{"formula": "Mo2V9ZrSi4", "sg": "P1", "case": "near pair", "xc": "hybrid DFT (HSE06)", "remark": "doubtful: it includes the strain energy of another functional's geometry", "interaction energy of the pair (negative for attraction) [eV]": -0.435}
{"formula": "MoSc7N8", "sg": "P4/mmm", "case": "dopants on mutually distant sites", "xc": "MACE-MPA-0 (machine-learned potential)", "interaction energy of the pair (negative for attraction) [eV]": 0.312}
{"formula": "Cd7MgSe4Te4", "sg": "Cm", "case": "near pair", "xc": "DFT (r2SCAN)", "remark": "doubtful: the cells may differ in a second way, such as a distortion that only some of them made, so their differences needn't come from the stated change", "interaction energy of the pair (negative for attraction) [eV]": -0.223}
{"formula": "Sc13Ag13S2O24", "sg": "P-1", "case": "close pair", "xc": "DFT-PBEsol", "interaction energy of the pair (negative for attraction) [eV]": -0.135}
{"formula": "Cu10In5B5Se18Br2", "sg": "P1", "case": "close pair", "xc": "optPBE-vdW", "remark": "doubtful: it includes the strain energy of another functional's geometry", "interaction energy of the pair (negative for attraction) [eV]": -0.831}
{"formula": "Si10C9Br", "sg": "P3m1", "case": "middle impurity pair", "xc": "SevenNet-l3i5 (machine-learned potential)", "interaction energy of the pair (negative for attraction) [eV]": 0.419}
{"formula": "W15Pd", "sg": "R-3m", "case": "near pair", "xc": "HISS", "remark": "doubtful: it includes the strain energy of another functional's geometry", "interaction energy of the pair (negative for attraction) [eV]": -0.549}
{"formula": "Ni16Cu2Al27", "sg": "R3m", "case": "dopants on mutually distant sites", "xc": "PET-MAD-S 1.6 (machine-learned potential)", "interaction energy of the pair (negative for attraction) [eV]": 0.023}
{"formula": "Ge8Ru2AsP7", "sg": "P1", "case": "middle impurity pair", "xc": "DFT (r2SCAN)", "remark": "doubtful: the reference from which the result counts may be unsound", "interaction energy of the pair (negative for attraction) [eV]": 0.028}
{"formula": "FeIn7Pt4", "sg": "Fd-3m", "case": "dopants on mutually distant sites", "xc": "DFT (r2SCAN)", "remark": "doubtful: the run may have ended in a false, metastable or unconverged electronic or spin state", "interaction energy of the pair (negative for attraction) [eV]": -0.156}
{"formula": "Y7ScSi8", "sg": "C2/m", "case": "far pair", "xc": "hybrid DFT (HSE06)", "remark": "doubtful: it includes the strain energy of another functional's geometry", "interaction energy of the pair (negative for attraction) [eV]": -0.004}
{"formula": "Ti8Ta2Al4C5Cl", "sg": "R3m", "case": "middle pair", "xc": "hybrid DFT (HSE06)", "remark": "doubtful: it includes the strain energy of another functional's geometry", "interaction energy of the pair (negative for attraction) [eV]": 0.373}
{"formula": "HgGa7P4As4", "sg": "P1", "case": "middle impurity pair", "xc": "GFN1-xTB (tight binding)", "remark": "doubtful: the cell, or its vacuum, may be too small for this result", "interaction energy of the pair (negative for attraction) [eV]": 0.000}
{"formula": "Zr3PTe14", "sg": "P1", "case": "dopants on mutually distant sites", "xc": "r2SCAN+D3(BJ)", "remark": "doubtful: the cells may differ in a second way, such as a distortion that only some of them made, so their differences needn't come from the stated change", "interaction energy of the pair (negative for attraction) [eV]": -0.043}
{"formula": "Ag15Pt19Zn2", "sg": "Cm", "case": "dopants on mutually distant sites", "xc": "DFT (r2SCAN)", "remark": "doubtful: the cell, or its vacuum, may be too small for this result", "interaction energy of the pair (negative for attraction) [eV]": -0.204}
{"formula": "CaSb7Te6", "sg": "R3m", "case": "dopants on mutually distant sites", "xc": "PET-MAD-S 1.6 (machine-learned potential)", "interaction energy of the pair (negative for attraction) [eV]": 1.839}
{"formula": "Ge14Sb2Se19", "sg": "P1", "case": "near pair", "xc": "rVV10", "remark": "doubtful: the cells may differ in a second way, such as a distortion that only some of them made, so their differences needn't come from the stated change", "interaction energy of the pair (negative for attraction) [eV]": -1.009}
{"formula": "Bi6S11I", "sg": "P1", "case": "middle impurity pair", "xc": "r2SCAN+D4", "remark": "doubtful: it includes the strain energy of another functional's geometry", "interaction energy of the pair (negative for attraction) [eV]": -1.032}
{"formula": "Ta4CrCo7", "sg": "Cm", "case": "close pair", "xc": "PET-OMat-S (machine-learned potential)", "interaction energy of the pair (negative for attraction) [eV]": -0.050}
{"formula": "PbGa5PdRu5", "sg": "P1", "case": "dopants on mutually distant sites", "xc": "hybrid DFT (HSE06)", "remark": "doubtful: it includes the strain energy of another functional's geometry", "interaction energy of the pair (negative for attraction) [eV]": 0.004}
{"formula": "ZnBa2Si2SO6", "sg": "P1", "case": "dopants on mutually distant sites", "xc": "DFT (r2SCAN)", "interaction energy of the pair (negative for attraction) [eV]": 0.457}
{"formula": "Zr6PS9Te2", "case": "two-dimensional crystal, middle impurity pair", "xc": "r2SCAN+SOC", "remark": "doubtful: it includes the strain energy of another functional's geometry", "interaction energy of the pair (negative for attraction) [eV]": -0.649}
{"formula": "Ag3Ni6NbTi5", "sg": "Cmmm", "case": "middle impurity pair", "xc": "DFT (r2SCAN)", "remark": "doubtful: it includes the strain energy of another functional's geometry", "interaction energy of the pair (negative for attraction) [eV]": -0.046}
{"formula": "Zn2Au5Pt", "sg": "R3m", "case": "middle impurity pair", "xc": "HSEsol", "remark": "doubtful: it includes the strain energy of another functional's geometry", "interaction energy of the pair (negative for attraction) [eV]": 0.245}